Task: estimate the r2SCAN meta-GGA result for the N_O–Va_Sc center in cubic Sc2O3 (Ia-3, no. 206) (C1 geometry, q = +2).
Answer: mean N–O distance (defect N to 2 O neighbours) 1.261 Å and total spin magnetic moment 0 Bohr magnetons

Q: What does ωB97M-V/SMD//B3LYP-D4 with 12 explicit outer waters plus a DLPNO-CCSD(T) correction found without them give for the aqueous equilibrium [HfCl2(OH)2(H2O)2] + Cl⁻ + H⁺ ⇌ [HfCl3(OH)(H2O)2] + H2O (remark: not checked against measurements, and ωB97M-V/SMD's mean absolute error on binding constants is 1.8 log units)?
A: The log K value for the reaction at 25 °C is 1.3.

Q: What does r2SCAN meta-GGA give for the Ge_Si–Va_Si center in Si (total spin moment of 1 μB in the +1 charge state and 0 μB in the 0 charge state) (remark: the spin is unsure; a lower electronic state was found; other motions may carry the capture; from an extrapolated curve; such barriers missed their lab check, and real ones can be far lower)?
A: The Marcus-theory energy barrier to electron capture, initial charge +1 is 0.19 eV.

Task: estimate the RPBE on rescaled PBEsol geometries result for the step along [001] on the (110) surface of Cu (Fm-3m) (unreconstructed, one layer high, from the vicinal (210) surface with terraces 3.8 Å wide) (remark: such dipoles came out smaller than the few measured ones).
Answer: step dipole per period along the edge (positive values lower the work function) 0.029 D

Q: What does optB86b-vdW give for a bilayer heterojunction with a HfSe2 top layer and a polar CuInP2Se6 bottom layer (√3×√3 on 1×1, 30° twist, polar layer lattice-matched by strain, its polarization P directed away from HfSe2, contact at its Cu-free surface) (remark: not checked against measurements)?
A: The computed energy band gap is 0.48 eV.

Q: What does r2SCAN+rVV10 give for tetragonal (P42/nmc) HfO2 with Al on 3.12% of the cation sites and Nb on 3.12% of the cation sites (stress-free, one quasi-random Hf30AlNbO64 cell) (remark: this method missed its lab check)?
A: The ΔE relative to the polar Pca2_1 phase is 53.6 meV per formula unit.

Task: estimate the optB88-vdW//rev-vdW-DF2 result for CH3CHCH2 on the mixed aluminum/scandium-terminated Al3Sc (111) surface (remark: the same calculation in rev-vdW-DF2 missed its lab check on binding energies).
Answer: harmonic free energy of adsorption at 10 Pa and 200 °C 0.45 eV, harmonic free energy of adsorption at 10 Pa and 300 °C 0.72 eV and harmonic free energy of adsorption at 10 Pa and 400 °C 0.99 eV

Task: estimate the PBE0-D3(BJ) result for gaseous Ni(C2H4)(CO)3.
Answer: molecular dipole moment 1.85 D, energy of the highest occupied molecular orbital -7.04 eV, computed E_LUMO − E_HOMO 6.06 eV, zero-point correction 205.3 kJ/mol, standard absolute molar entropy, 298 K 430 J/(mol K) and calculated harmonic wavenumber of the strongest IR absorption band 2124 cm^-1

Task: estimate the r2SCAN on r2SCAN+rVV10 geometries result for one HF molecule in amorphous SiOCN with 11 at.% H (Si40O40N18C10H14 model) (remark: not checked against measurements; the glass is a bond-switching model; for the intact gas, which may also react with the glass; in some cells one of the path's saddles is unconfirmed, so the barrier may be too low, or the gas only turns or shifts at the saddle).
Answer: median percolation barrier for permeation through 5 glass cells, each measured from the free gas -0.07 eV and median percolation barrier for diffusion through 5 glass cells, each measured from its deepest site 0.63 eV

Task: estimate the r2SCAN+rVV10 result for the band of the O-H stretch of hydrogen-bonded OH bonded to Si (the 3rd highest in wavenumber of 3 such; one mode per cell) at the reacting site after the step O-H* + SiMe3(NMe2) → O-SiMe2(NMe2)* + CH4 on a-SiO2 (4.1 OH/nm²) (cell area 1.5 nm²) (remark: not checked against measurements; one small patch, and a learned potential made the glass; noisy force constants; the product may have lower forms).
Answer: out-of-plane IR intensity per cell 280 km/mol

Task: estimate the r2SCAN+rVV10 result for a H adatom on Co(0001) (remark: this method missed its lab check on barriers).
Answer: lowest hopping diffusion barrier 0.178 eV

Task: estimate the LAK on r2SCAN geometries result for an O atom (bonded to 2 In and 2 Zn; to 1 In and 3 Zn without the defect; 2.97 Å from the defect) at an O vacancy holding one H (charge -1; as H on metal; the missing O was bonded to 1 In and 2 Zn; nearest metals Zn at 1.9 Å, Zn at 2.2 Å, In at 2.4 Å, In at 2.8 Å and Zn at 3.1 Å) in amorphous In-Ga-Zn oxide (In:Ga:Zn = 2:1:3) (remark: such values missed their lab check; a learned potential made the glass; it may ionize in a larger cell; metals trap two of the electrons, and in HSE06 such forms are almost never as stable as charge +1; the sign means little, as η is near 1).
Answer: ¹⁷O quadrupole coupling constant (C_Q) -1.67 MHz

Task: estimate the PBE0-D3(BJ)//ωB97X-D3(BJ) result for the MoCl2 + I channel of gas-phase MoCl2I dissociation (remark: not checked against measurements).
Answer: BDE at 0 K 2.67 eV

Task: estimate the PBEsol ΔSCF on r2SCAN geometries result for Hf on Si's site next to a vacancy of N in β-Si3N4 (P63/m) (charge +1, on the N site with 3 Si at 1.73 Å, atom: N with 2 Si at 1.70 to 1.71 Å and 1 Hf at 1.98 Å, 2.0 Å from the defect) (remark: such values missed their lab check).
Answer: N 1s core-level shift relative to the same site in the perfect crystal -0.18 eV and N 1s binding energy minus its site-averaged value in the defect-free lattice -0.09 eV

Task: estimate the DFT (PBEsol) result for Zr at the hcp Ru Σ7 (21-30)[0001] symmetric tilt GB (solute concentration at the boundary of 1 atom/0.61 nm²) (remark: the same calculation in r2SCAN missed its lab check).
Answer: segregation energy at the most stable site, relative to a substitutional site in bulk Ru (negative = favorable segregation) -2.24 eV

Q: What does ωB97M-V//ωB97X-D3(BJ) give for the gas-phase dissociative electron attachment e⁻ + CoH(CO) → CoH⁻ + CO (remark: not checked against measurements; a ground state's spin is unsure)?
A: The reaction threshold energy from thermochemistry at 0 K is 0.73 eV.